{"formula": "W2TaGe2Si4", "sg": "Cm", "xc": "DFT (r2SCAN)", "calculated band gap [eV]": 0.00}
{"formula": "S", "sg": "Pm-3m", "case": "(001) surface, 10.2 Å film", "xc": "DFT-PBEsol", "calculated band gap [eV]": 0.00, "expt.": "bulk S (Fddd): band gap = 2.6 eV (300 K)"}
{"formula": "Al3InAs4 (010) surface", "sg": "Cm", "case": "film thickness 8.2 Å", "xc": "HSE06@PBE", "calculated band gap [eV]": 1.80}
{"formula": "AuTeI", "sg": "P2_1/c", "xc": "HSE06@PBE", "calculated band gap [eV]": 1.59, "expt.": "optical gap = 0.9 eV (approximate value, spectral reflectance)"}
{"formula": "TaTiC (11-20) surface", "sg": "R3m", "case": "film thickness 4.6 Å", "xc": "DFT-PBEsol", "calculated band gap [eV]": 0.00}
{"formula": "BN", "sg": "Fmm2", "case": "atomically thin sheet, 3-layer stack", "xc": "HSE06@PBE", "calculated band gap [eV]": 5.12, "expt.": "BN (hexagonal, P63/mmc): band gap = 5.9 eV (monolayer, 298 K, approximate value)"}
{"formula": "L10 PtPd (101) surface", "case": "film thickness 6.7 Å", "xc": "DFT (LDA)", "calculated band gap [eV]": 0.00}
{"formula": "GaAlN2", "case": "(110) film, about 8 Å thick ({100} on the underlying cubic axes), with B for the outermost Al", "xc": "DFT-PBEsol", "calculated band gap [eV]": 0.00}